Computed values

crystal	space group	system	method	remark	result
BeZnTe2	P3m1	neutral Te-on-Zn antisite, 36-atom cell, from the pure elements	r2SCAN	-	formation enthalpy 3.4 eV
monoclinic Co2Cu3	C2/m	-	r2SCAN	-	D(E) averaged from about 0.4 eV below to about 0.4 eV above E_F 0.702 states/eV per atom; near-E_F spin polarization -59.41 %; highest spin moment of any atom 1.865 μB
La2AlSi	Amm2	(010) surface, 11.2 Å film	r2SCAN	-	D(E) averaged from about 0.2 eV below to about 0.2 eV above E_F 0.984 states/eV per atom
Sc3InC	R-3m	-	WC	doubtful: the average over energy may be far from the value at the Fermi level itself, and can even change the other way	D(E) averaged from about 0.4 eV below to about 0.4 eV above E_F 0.342 states/eV per atom
monoclinic Ti3Se4(110) surface	C2/m	film thickness 6.7 Å	r2SCAN	-	surface energy 0.8 J/m^2
tetragonal Li2Ag2TiS4	I-42m	substitutional vanadium on the Ti site, 1 of 4 replaced	PBEsol	-	cell spin magnetic moment 1 μB; highest spin moment of any atom 0.855 μB
tetragonal YCu2Ga2	P4/nmm	-	HSE06	-	D(E) averaged from about 0.2 eV below to about 0.2 eV above E_F 0.392 states/eV per atom
tetragonal Hf4ZrC2N3	I4mm	-	HISS	-	D(E) averaged from about 0.4 eV below to about 0.4 eV above E_F 0.199 states/eV per atom
tetragonal Ti2TaNi2Al5(100) surface	P4/mbm	film thickness 12.9 Å	r2SCAN	-	mean NN distance 2.472 Å; slab thickness between the outermost nuclei 12.20 Å; min. internuclear distance 2.281 Å
SrTl	Pm-3m	-	r2SCAN+D3(BJ)	-	D(E) averaged from about 0.2 eV below to about 0.2 eV above E_F 0.514 states/eV per atom; mean Fermi speed 8.768 10⁵ m/s
tetragonal VRh2Ga	I4/mmm	-	MACE-MPA-0 (machine-learned potential)	-	bulk modulus 198 GPa
Sr2Sc2Bi2S	I4/mmm	(100) surface, 9.7 Å film	PBEsol	-	calculated E_gap 0.0 eV
tetragonal BaSr15	P4/mmm	-	HSE06	-	D(E) averaged from about 0.4 eV below to about 0.4 eV above E_F 1.036 states/eV per atom
titanite-type CaAlSiO4F	-	Sb_Si, 1 of 4 replaced	HSE06	-	lattice parameter a 6.631 Å; lattice constant b 8.570 Å; lattice parameter c 7.195 Å; average bond length at the dopant site (4 nearest neighbors) 1.955 Å; relative change in volume per atom 5.561 %
TiW2Mn	F-43m	(110) surface, 4.3 Å film	rMS-RPBEl	doubtful: it includes the strain energy of another functional's geometry	surface energy 2.9 J/m^2
monoclinic AgZnGaS3(010) surface	Cm	film thickness 3.8 Å	HISS	-	calculated E_gap 3.8 eV